Simulation summary

With PBEsol, we obtain for monoclinic Al1 Ga1 N4 Zn3 (Cc) a B0 of 99 GPa.
Calculations on tetragonal Al3 Hf1 Ni4 (P4/mmm) with AM05 yield an average DOS within approximately ±0.4 eV of the Fermi level of 0.529 states/eV per atom.
Calculations on the neutral V_Pd defect (site 2 of 5) in tetragonal Al1 Mg3 Pd12 (P4/mmm) (supercell of 32 atoms) with PBEsol yield an average DOS within approximately ±0.4 eV of the Fermi level of 0.796 states/eV per atom.
Calculations on rhombohedral In5 S1 Se2 Te2 (R3m) with optB88-vdW yield a theoretical band gap of 0.0 eV.